With r²SCAN+D3(BJ), we obtain for Ga2NP (space group P-6m2) (on the lattice of Al2NP) an avg. NN distance r_NN of 2.070 angstrom and an avg. NN distance at the Ga site (3 neighbors) of 2.070 angstrom.

Calculations on NbMo2ReS8 (space group P-6m2) ((0001)-plane biaxial strain: -1.6%) with PBE+D3(BJ) yield a mean atomic volume of 17.1 Å^3/atom.

With SevenNet-0+D3(BJ) (machine-learned potential), we obtain for ordered InGa0.5Al0.5O3 (space group P-6m2) a K_0 of 182 GPa.

With PET-OMat-S (machine-learned potential), we obtain for TlGa2Sb3 (space group I-4m2) a shear modulus (VRH average) of 19.79 GPa, a Hill-averaged Young's modulus of 50.53 GPa, a second-order elastic constant C11 of 66.89 GPa, a second-order elastic constant C12 of 17.04 GPa, a second-order elastic constant C13 of 29.57 GPa and a second-order elastic constant C33 of 53.43 GPa.

With r²SCAN+D3(BJ), we obtain for ordered W0.25Mo0.75S2 (space group Pmm2) ((010)-plane biaxial strain: +2%) a mean atomic volume of 18.5 Å^3/atom.

Calculations on LaBiGa2O6 (space group P4/mmm) with PBE0@PBE yield a theoretical band gap E_g of 4.61 eV.

With rev-vdW-DF2, we obtain for MgSnO2 (space group P4mm) an electron effective mass of 0.63 m0.

With r2SCAN meta-GGA, we obtain for Ca3Ni2O5 (space group Cm) a largest atomic spin magnetic moment of 1.600 μB.

With HSE06@PBE, we obtain for Cd3Zn3S4Se2 (space group P3m1) a theoretical band gap E_g of 1.53 eV.

With r2SCAN meta-GGA, we obtain for Ni3Zn3GaSb (space group Amm2) a density of states within about 0.2 eV of the Fermi energy of 0.391 states/eV per atom.

With PET-MAD-S 1.6 (machine-learned potential), we obtain for Zr2CN (space group C2/m) (+3.6% biaxial strain in the (001) plane) a strain energy of 46.62 meV/atom and an average in-plane stress (σ_xx + σ_yy)/2 (tensile > 0) of 15.32 GPa.

Calculations on delafossite PdCoO2 (space group R-3m) (at p = 3 GPa) with PET-OMat-S (machine-learned potential) yield a mean atomic volume of 10.3 Å^3/atom.

With r²SCAN+rVV10, we obtain for hafnium mononitride (space group F-43m) a density of states within about 0.2 eV of the Fermi energy of 0.302 states/eV per atom and a ⟨v_F⟩ of 7.814 10⁵ m/s.

Calculations on Hf2ZrCN2 (space group C2/m) (ordered C2/m structure) with r²SCAN+rVV10 (remark: doubtful: it includes the strain energy of another functional's geometry) yield an energy relative to the Imm2 ordering of -0.120 meV/atom.

Calculations on VMoN2 (space group P3m1) ((0001)-plane biaxial strain: -1.5%) with DFT (PBEsol) yield a mean atomic volume of 8.9 Å^3/atom.

With DFT-LDA, we obtain for ordered Ge0.25Si0.75 (space group C2/m) (at p = 4 GPa) a softest optical mode frequency at q = 0 (negative if unstable) of 87.49 cm^-1.

Calculations on ordered HgSe0.2Te0.8 (space group I4/mmm) with rev-vdW-DF2 yield an enthalpy of formation of -0.12 eV atom⁻¹.

Calculations on W5Mo2 (space group Fmmm) with PET-OMat-S (machine-learned potential) yield a softest optical mode frequency at q = 0 (negative if unstable) of 58.74 cm^-1.

With LAK, we obtain for lutetium orthoaluminate (space group R3c) a theoretical band gap E_g of 6.10 eV.

With rSCAN, we obtain for ordered Ba0.5Sr0.5Zr0.5Ti0.5O3 (space group P42/mmc) (remark: doubtful: it includes the strain energy of another functional's geometry) an energy relative to the F-43m ordering of -2.195 meV/atom.

Calculations on titanium orthosilicate (space group P321) with r2SCAN meta-GGA yield a theoretical smallest valence-to-conduction band gap at the same k-point of 4.177 eV.

With r2SCAN meta-GGA, we obtain for HfZrN (space group Cmmm) (ε = +2% along [010], all other strain components zero) (remark: without LO-TO splitting) an ω_max(Γ) of 538 cm^-1.

Calculations on hafnium orthosilicate (space group F-43m) with DFT (PBE) yield a crystal density of 3.151 g/cm^3, an avg. NN distance r_NN of 1.693 angstrom, a lattice parameter along the a axis of 8.293 angstrom and an avg. NN distance at the Hf site (4 neighbors) of 1.949 angstrom. Measurements on HfSiO4 (hafnon, I41/amd) find a density of 6.97 g/cm³ (calculated from X-ray cell, synthetic).

Calculations on Mn4FeNiB4 (space group C2/m) (on the lattice of W4FeNiB4) with DFT (PBEsol) yield a density of states within about 0.2 eV of the Fermi energy of 0.639 states/eV per atom, a near-E_F spin polarization of -8.59 % and a largest atomic spin magnetic moment of 2.369 μB.

Calculations on WVS4 (space group Cmmm) with HSE06 hybrid DFT yield a theoretical band gap E_g of 0.00 eV.

With DFT (PBE), we obtain for ordered Ga0.2Al0.8P (space group Imm2) (-0.5% axial strain in the [010] direction) a harmonic mean of the directional hole effective masses of 0.320 m0, a strain energy of 0.207 meV/atom and a stress along the uniaxial loading direction (positive for tension) of -0.632 GPa.

Calculations on a sheet of MoReS4 with DFT (PBE) yield a density of states within about 0.2 eV of the Fermi energy of 0.550 states/eV per atom.

Calculations on GaScO3 (space group R3c) (-1.6% uniaxial strain along [11-20]) with DFT (PBE) yield a mean atomic volume of 11.0 Å^3/atom.

With r2SCAN meta-GGA, we obtain for ScAlO3 (space group I4/mcm) an enthalpy of formation of -3.39 eV atom⁻¹.

With DFT (PBEsol), we obtain for Sn3Sb2Te6 (space group C2/m) ((010)-plane biaxial strain: +0.5%) a density of states within about 0.4 eV of the Fermi energy of 0.346 states/eV per atom, a strain energy of 0.459 meV/atom and an average in-plane stress (σ_xx + σ_yy)/2 (tensile > 0) of 0.522 GPa.

Calculations on 1T-hafnium disulphide (space group P-3m1) with PBE+D3(BJ) yield a mean atomic volume of 21.5 Å^3/atom.

With r2SCAN meta-GGA, we obtain for FeAsS (space group P21/c) (-0.75% biaxial strain in the (001) plane) (remark: doubtful) a harmonic mean of the directional hole effective masses of 1.909 m0.